Calculated properties

We ran PET-OMat-S (machine-learned potential) on Li4AuCuSb2 (space group R3m) (+2% biaxial strain in the (0001) plane) and found that its energy relative to the unstrained cell is 5.172 meV/atom and its mean in-plane stress, positive in tension is 2.318 GPa.
We ran PBEsol on Zn4Se2STe (space group Pm) (-0.75% biaxial strain in the (010) plane) and found that its longest distance from S to its first shell of neighbours is 2.380 Å and its strain normal to the (010) plane is 0.575 %.
We ran PBEsol on Ge2Bi2Te5 (space group Cm) (-2.4% biaxial strain in the (001) plane, other dimensions held) (remark: doubtful: the k-points may have missed a band edge, or a crossing of bands) and found that its calculated band gap is 0.28 eV.
We ran SevenNet-l3i5 (machine-learned potential) on InAlO3 (space group R32) and found that its volume is 10.9 Å³/atom.
When BaSrZr2O6 (space group P4/mmm) (-2% biaxial strain in the (001) plane) is calculated with PBEsol, the strain normal to the (001) plane is 1.020 %.
We ran GFN1-xTB (tight binding) on TaMo3Se8 (space group P-6m2) (+1.6% biaxial strain in the (0001) plane) and found that its density of states within about 0.4 eV of the Fermi level is 0.291 states/eV per atom, its energy relative to the unstrained cell is 5.090 meV/atom and its mean in-plane stress, positive in tension is 2.441 GPa.
When AlPb2BiO6 (space group Fm-3m) is calculated with SevenNet-l3i5 (machine-learned potential), the energy of formation is -1.39 eV/atom.
When ZrTaVSi6 (space group P2) (+1.5% uniaxial strain along [010]) is calculated with SCAN, the density of states within about 0.2 eV of the Fermi level is 0.269 states/eV per atom.
When Zn7Se2Te5 (space group R3m) (-1.6% biaxial strain in the (0001) plane) is calculated with PBE, the strain normal to the (0001) plane is 0.951 %.
When Ti2MnIr (space group P4/mmm) (on the lattice of Ti2MnCo) is calculated with PBE, the density of states within about 0.2 eV of the Fermi level is 0.206 states/eV per atom.
Experiment gives YAlO3 (perovskite, Pnma) a formation enthalpy of -3.7589 eV/atom (298 K). When YAlO3 (space group I4/mcm) is calculated with MACE-MPA-0 (machine-learned potential), the energy of formation is -3.41 eV/atom.
We ran LDA+U on MgCu3O4 (space group Amm2) (on the lattice of MgSn3O4) and found that its density of states within about 0.2 eV of the Fermi level is 0.283 states/eV per atom.